Calculated properties

| crystal | space group | system | theory | energy relative to the unstrained cell [meV/atom] | mean in-plane stress, positive in tension [GPa] |
|---|---|---|---|---|---|
| Hg3ZnSe4 | R3m | +2% biaxial strain in the (11-20) plane, other dimensions held | r²SCAN | 8.028 | 2.220 |